First-principles data

* NF3 adsorbed on GaN(0001), with OH on three in four of the top Ga atoms and H2O on the rest, coverage 0.95 per nm², reacted: split into NOF (with O from the surface, unbound) and 2 × F (on Ga), 2 F-N bonds opened: RPBE-D3//r2SCAN+rVV10 (remark: not checked against measurements; the slab has an unscreened polarization field; the surface is metastable, as it has a lower form; other products may be lower) adsorption energy with surface reaction, referenced to the gas-phase molecule (exothermic negative) -3.66 eV
* PtSSe (Se-Pt-S from the bottom) on PtS2 bilayer as its top layer slides from the AbC AbC into the AbC BcA stacking, anion positions in capital letters, lowest plane first, strained to remove the lattice mismatch: rev-vdW-DF2 (remark: not checked against measurements) lattice parameter 3.585 angstrom, change in the electrostatic potential rise from the vacuum below to the vacuum above -72.4 mV, magnitude of ΔP_2D/2 on switching (out-of-plane dipole per unit area) 0.320 pC/m
* m-HfO2, N(O)-V(O) complex, O sites: CN = 4 to Hf, d_avg = 2.20 Å, and CN = 3 to Hf, d_avg = 2.08 Å, M = 1 μB (q = +2), 0 μB (q = +1), metastable at q = +2: r2SCAN + one-dimensional multiphonon theory with HSE06 coupling (remark: one charge is never the lowest (negative U); the host also self-traps holes; from an extrapolated curve; such values missed their lab check badly, and real capture can be far faster) direct MPE hole capture cross section at 300 K (initial charge +1) 1.6e-20 cm²
* Ga7AlAs8 [F-43m], Mo(Ga), chemically ordered alloy, 4a site, 4 As neighbors, mean bond length 2.46 Å, elemental reservoirs: rev-vdW-DF2 with HSE06 band edges (remark: not checked against measurements) defect formation energy with E_F halfway between the VBM and CBM 2.84 eV, stable charge state q at midgap E_F 1 e